First-principles data

Q: What does LAK on r2SCAN geometries give for an In atom (bonded to 6 O; 3.67 Å from the defect) at an O vacancy (charge 0; the missing O was bonded to 1 In and 2 Ga; nearest metals In at 1.6 Å, Ga at 1.7 Å, Ga at 2.2 Å, Zn at 3.4 Å and Zn at 3.5 Å) in amorphous In-Ga-Zn oxide (In:Ga:Zn = 2:1:1) (remark: such values missed their lab check, which had only other elements; a learned potential made the glass)?
A: The quadrupole coupling C_Q of ¹¹⁵In is 115 MHz.

Task: estimate the HSE06 hybrid DFT result for Sn on Hf's site next to Y on Hf's site in monoclinic HfO2 in P21/c (in its lowest form at each charge) (remark: not checked against measurements).
Answer: relaxation volume (charge -1, Fermi level at the valence band top) 7.9 Å³, relaxation volume (charge -1, Fermi level at the conduction band bottom) 7.9 Å³, slope of the formation energy with tensile biaxial strain in the (001) plane (charge -1, Fermi level at the valence band top) -118 meV/% and slope of the formation energy with tensile strain under uniaxial stress along [100] (charge -1, Fermi level at the valence band top) -83 meV/%

Q: What does RPBE give for C migration by the interstitial mechanism in Ni in Fm-3m (path: the lowest for long-range travel) (remark: this method missed its lab check)?
A: The migration barrier at a hydrostatic volume change of -1.5% is 1.649 eV, the migration barrier at a hydrostatic volume change of +1.5% is 1.546 eV, the migration barrier at -2% biaxial strain in the (111) plane in the most favourable orientation is 1.571 eV, the migration barrier at -1% strain under uniaxial stress along [100] in the most favourable orientation is 1.603 eV and the migration barrier at +1% strain under uniaxial stress along [100] in the most favourable orientation is 1.584 eV.

Task: estimate the r2SCAN+rVV10//rev-vdW-DF2 result for the reaction Si3H8* → SiH3SiHSiH3* + H* on Si-terminated IrSi(011) (axes b < a < c) precovered with 7.6 Si per nm² (1.57 nm² cell) (remark: not checked against measurements).
Answer: reaction energy (each species adsorbed separately) -1.40 eV

Task: estimate the HSE06 hybrid DFT result for a regular Si-Si bond with added H and F near the interface of SiO2 on Si0.75Ge0.25(001) strained to Si (in the Si0.75Ge0.25, 1.6 Å away from interface 1) (remark: one site in one model; one charge is only metastable; the passivant doesn't stay bonded at the defect; the defect moves or rebonds away from this site; this method missed its lab check).
Answer: transition level above valence band of Si0.75Ge0.25 (+2/+1) -0.82 eV

Task: estimate the rev-vdW-DF2 result for atomic O adsorbed on Ir(211) precovered with 12.8 F per nm² (1.09 nm² cell) (remark: the layer rearranges into a higher form than its reference, and a lower one may exist).
Answer: shortest bond from adsorbate O to surface Ir 1.89 Å

Task: estimate the r2SCAN meta-GGA result for the point defect B(O) in B-Ta2O5 in C2/c, no. 15 (8f Wyckoff site, 2 Ta neighbours, mean distance 1.92 Å).
Answer: distance from the B atom to its nearest neighbour, O (charge -2) 1.42 Å, displacement of the B atom from the lattice site (charge -2) 1.28 Å, distance from the B atom to its nearest neighbour, O (charge -3) 1.45 Å and displacement of the B atom from the lattice site (charge -3) 1.30 Å

Q: What does r2SCAN+rVV10//rev-vdW-DF2 give for HCOO adsorbed on Mo(110) precovered with 10.7 CO per nm² (1.12 nm² cell) (remark: the same calculation in rev-vdW-DF2 missed its lab check on clean surfaces)?
A: The formation energy (against H2O(g), CH4(g) and H2(g)) is 0.92 eV and the change in adsorption energy from the clean surface (positive if weaker) is 1.02 eV.

Q: What does optB88-vdW on rev-vdW-DF2 geometries give for an ordered monolayer of the amine C6H7N (R-NH2 → RNH2*, R = phenyl) on bare θ-TaN(0001), ending in Ta (3.84 molecules per nm², 2 per cell) (remark: not checked against measurements; noisy by about 0.05 eV)?
A: The work function of the uncoated surface is 5.26 eV.

Q: What does PBE0-D3(BJ)/SMD//B3LYP-D4 give for the oxidation of the Ge-Si bond of Ge(SiH3)2(OH)-SiH3, a molecular model of SiGe, by CH₃C(O)OOH with HF in aqueous solution (extra explicit H2O: 3, etchant: 1 M and preassociated, oxidation: single-step) (remark: this method missed its lab check; the change with temperature is unreliable; ωB97M-V's barriers for Ge and SiGe are far above those from measured etch rates)?
A: The log10 of the Eyring rate per bond in s⁻¹ (80 °C, 1 mol/L of preassociated etchant) is 1.8.

Q: What does r2SCAN+rVV10//rev-vdW-DF2 give for AlClI2* → AlI2* + Cl* on Al/Cu-terminated η2-CuAl(001) (axes b < c < a) (remark: the same calculation in rev-vdW-DF2 missed its lab check)?
A: The activation barrier from the adsorbed reactant is 0.48 eV and the energy of the transition state relative to the gas-phase reactant is -2.05 eV.

Q: What does PBE0-D3(BJ)//ωB97X-D3(BJ) give for gaseous Nb(tBu)F4 (name: (tert-butyl)tetrafluoroniobium) (remark: not checked against measurements)?
A: The vertical ionization energy is 9.82 eV, the vertical electron affinity is 1.03 eV, the adiabatic electron affinity is 1.58 eV and the anion vertical detachment energy is 2.08 eV.

Q: What does HSE06 on r2SCAN geometries give for an O atom (bonded to 4 Zn; 3.28 Å from the defect) at an O vacancy (charge 0; the missing O was bonded to 2 Ga and 1 Zn; nearest metals Ga at 1.5 Å, Ga at 1.5 Å, Zn at 2.1 Å, Zn at 3.0 Å and Zn at 3.4 Å) in amorphous Ga-Zn-O with Ga:Zn = 1:5 (remark: such values missed their lab check; a learned potential made the glass)?
A: The quadrupole coupling C_Q of ¹⁷O is 2.33 MHz.

Q: What does rev-vdW-DF2 give for the reaction Si2H6* → SiH3SiH2* + H* on Ni/Si-terminated NiSi(111) with 1.9 dmap (1-dimethylamino-2-propoxide) per nm² preadsorbed (1.54 nm² cell, dmap: 1-dimethylamino-2-propoxide) (remark: the layer has a lower arrangement that the search missed; the surface itself rearranges)?
A: The Si-H distance in the transition state (breaking bond) is 1.97 Å, the magnitude of the transition state's imaginary frequency (rigid slab) is 359 cm-1, the net Bader charge on the adsorbate in the transition state is -0.09 e and the zero-point correction to the forward barrier is -0.03 eV.

Q: What does RPBE-D3(0) on r2SCAN+rVV10 geometries give for one F atom on free-standing graphene with a four-atom hole (one C and its three neighbours) whose 6 rim atoms each carry one H (remark: r2SCAN+rVV10 missed the one such barrier measured; only between two bound sites, not for getting free; leaving the opening costs more; partly strain, at r2SCAN+rVV10's lattice constant)?
A: The barrier to pass through the sheet from where it lands is 0.64 eV and the barrier to pass through the sheet from its deepest site is 0.86 eV.

Task: estimate the r2SCAN+rVV10//rev-vdW-DF2 result for CH2CH2NCH2* → CH2CHNCH2* + H* on the Al-terminated Ni2Al3(10-11) surface (remark: the same calculation in rev-vdW-DF2 missed its lab check).
Answer: activation barrier from the adsorbed reactant 0.41 eV

Task: estimate the r2SCAN on HSE06 geometries result for the F(O)–Al(Ge) pair in α-quartz GeO2 in P3121, no. 152 (charge -1, spin 1/2, about C1 symmetry, nucleus: Al with 3 O at 1.72 to 1.74 Å and 1 F at 1.73 Å, part of the defect, 3.28 Å from the atom with the most spin) (remark: this charge is never the stable one).
Answer: quadrupole coupling eQVzz/h of ²⁷Al 6.14 MHz and net spin on the atom (in its Voronoi cell) 0.002 electrons

Q: What does PBEsol ΔSCF on HSE06 geometries give for a C atom (bonded to 1 O at 1.47 Å and 3 Si at 1.93 to 1.98 Å; 2.5 Å from the defect's centre; 0.6 Å into the 4H-SiC from the interface at the C face (000-1) of 4H-SiC) at interstitial H (charge +1; 2.3 Å into the 4H-SiC from the interface at the C face (000-1) of 4H-SiC) in a stack of nitrided SiO2 film on the polar 4H-SiC surfaces (remark: atoms' shifts narrowly missed their lab check; one small model of the interface; not converged with the cell's size)?
A: The core-level C 1s binding-energy shift (relative to the same atom without the defect) is 0.59 eV and the initial-state part of the C 1s shift (relative to the same atom without the defect) is 0.61 eV.

Task: estimate the RPBE on r2SCAN geometries result for vacancy-mediated Rh diffusion in Ni2Si in Pnma, no. 62 (replacing nickel, paired with a nickel vacancy, b the shortest and c the longest axis) (remark: not checked against measurements).
Answer: solute-vacancy binding energy (positive if they attract) 0.09 eV

Task: estimate the r2SCAN meta-GGA result for the V(Se)–N(Se) pair in zincblende ZnSe in F-43m, no. 216 (net charge +1 e).
Answer: Bader charge of Zn (one atom 4.9 Å from the defect's centre) 0.78 e, Bader charge of Se (mean over 4 atoms 5.2 Å from the defect's centre) -0.81 e, Bader charge of Se (mean over 2 atoms 5.3 Å from the defect's centre) -0.80 e, Bader charge of Se (mean over 2 atoms 5.4 Å from the defect's centre) -0.80 e, Bader charge of Se (one atom 5.9 Å from the defect's centre) -0.81 e and Bader charge of Se (one atom 6.1 Å from the defect's centre) -0.80 e

Q: What does ωB97X-D3(BJ) give for the transition state of the gas-phase abstraction W((CH3)3CN)2(N(CH3)2)2 + H → W(CH3C(CH2)(CH3)N)((CH3)3CN)(N(CH3)2)2 + H2 (reaction path with spin multiplicity 2)?
A: The magnitude of the imaginary frequency is 1327 cm-1, the total Hirshfeld charge on the first reactant's atoms is 0.04 e and the net spin population on the first reactant's atoms is 0.63.

Q: What does harmonic transition-state theory on RPBE//rev-vdW-DF2 give for the reaction Cu(Me-amd)* → Cu* + Me-amd* on Al-terminated θ-CuAl2(001) (Me-amd: N,N'-dimethylacetamidinate) (remark: the saddle has no imaginary mode on a rigid slab)?
A: The log10 of the forward rate constant in s⁻¹ (200 °C) is 7.8, the log10 of the forward rate constant in s⁻¹ (300 °C) is 8.6 and the log10 of the forward rate constant in s⁻¹ (400 °C) is 9.1.

Q: What does harmonic transition-state theory on optB88-vdW//rev-vdW-DF2 give for the reaction Ru(C2H5)Cp(CO)2* → RuCp(CO)2* + C2H5* on Ru(0001) precovered with 7.5 CO per nm² (surface cell area 1.59 nm²) (remark: the same calculation in rev-vdW-DF2 missed its lab check on clean surfaces' barriers; may be too fast, as any rise to the separated fragments isn't counted)?
A: The log10 of the forward rate constant in s⁻¹ (200 °C) is 7.1, the log10 of the forward rate constant in s⁻¹ (300 °C) is 8.0, the log10 of the forward rate constant in s⁻¹ (400 °C) is 8.7 and the log10 of the reaction probability per collision from the gas (300 °C, if the layer doesn't block it) is 0.0.

Task: estimate the optB86b-vdW on r2SCAN geometries result for K migration by the vacancy mechanism in Ta in Im-3m (on Ta's site, paired with a vacancy of Ta) (remark: the same calculation in r2SCAN missed its lab check on differences between solutes; may not be converged with the cell's size).
Answer: activation energy of diffusion with equilibrium vacancies 2.96 eV and activation energy of diffusion at a fixed vacancy concentration -0.23 eV

Task: estimate the HISS result for the B_Si–H complex near the Si(001)/HfO2 interface (0.0 Å from the upper (001) face of Si, interface 1, into amorphous HfO2) (remark: one site in one model; includes a wider rearrangement of the stack; the passivant doesn't stay bonded at the defect; not checked against measurements).
Answer: passivation reaction energy (negative if exothermic) exchanging atoms with H2 molecules (Fermi level at mid-gap of Si) -0.74 eV

Task: estimate the r2SCAN molecular dynamics result for the recoil ejection of Ni from the surface of bare NiAl(110) (kick along the outward normal to the Ni atom, which has 4 Ni-Ni and 6 Ni-Al bonds to the surface and lies 0.17 Å below the highest atom, 0.92 nm² cell at 0 K, one trajectory after a recoil of 6.227 eV).
Answer: gain in potential energy (at 13.19 fs) 0.71 eV, gain in potential energy (at 24.08 fs) 1.44 eV, gain in potential energy (at 38.38 fs) 2.28 eV, gain in potential energy (at 51.74 fs) 3.19 eV, gain in potential energy (at 71.09 fs) 4.38 eV and gain in potential energy (at 94.34 fs) 5.18 eV

Task: estimate the r2SCAN meta-GGA result for ZnTe in F-43m, no. 216 (tensile loading in the [100] direction, uniaxial stress state) (remark: past the first instability in r2SCAN).
Answer: strain energy (at 30% tensile strain) 374.4 meV/atom, strain energy (at 32.5% tensile strain) 434.0 meV/atom, strain energy (at 35% tensile strain) 496.2 meV/atom, strain energy (at 37.5% tensile strain) 560.4 meV/atom, strain energy (at 40% tensile strain) 625.8 meV/atom and strain energy (at 42.5% tensile strain) 691.2 meV/atom

Task: estimate the RPBE//rev-vdW-DF2 result for SiCl4 adsorbed on Co/Si-terminated CoSi(100) precovered with 0.6 iPr-dad per nm² (1.56 nm² cell, iPr-dad: 1,4-diisopropyl-1,4-diazabutadiene) (remark: the same calculation in rev-vdW-DF2 missed its lab check on clean surfaces).
Answer: adsorption energy (negative if bound) 0.46 eV

Q: What does ωB97M-V//ωB97X-D3(BJ) (ωB97X-V for some structures) give for the reactant complex of the gas-phase abstraction Ru(C6H6)(chd) + O → Ru(cyclo[CH2CHCHCHCHCH])(C6H6) + OH (triplet; chd: 1,3-cyclohexadiene) (remark: not checked against measurements)?
A: The enthalpy at 298 K relative to the separated reactants is -193.0 kJ/mol.

Task: estimate the PBEsol on HSE06 geometries result for the P(Si)–P(Si) pair in Si2N2O in Cmc21, no. 36 (charge -1, spin 1/2, about C1 symmetry, nucleus: Si with 1 O at 1.63 Å and 3 N at 1.70 to 1.74 Å, 3.8 Å from the atom with the most spin) (remark: this charge is never the stable one; the isotropic part lacks core polarization).
Answer: isotropic ²⁹Si hyperfine coupling a -5.41 MHz and axial ²⁹Si hyperfine coupling b (A∥ = a + 2b) -0.58 MHz

Q: What does r2SCAN+rVV10 give for the band of the Si-H stretch of SiH bonded to Ge and two Si (one mode per cell) beside the reacting site before the step SiH2Cl2(g) → SiH2Cl* + Cl* (at two bonded surface atoms (bare Si and bare Ge)) on Si(110) covered with hydrogen except at the reacting site (cell area 1.3 nm²) (remark: not checked against measurements)?
A: The infrared intensity (per cell, field normal to the surface) is 4.8 km/mol.

Task: estimate the binary-encounter-Bethe (BEB) theory on G0W0 levels//ωB97X-D3(BJ) result for gaseous AsO2 (name: arsenic dioxide) (remark: this method missed its lab check).
Answer: peak total electron-impact ionization cross section 6.34 Å²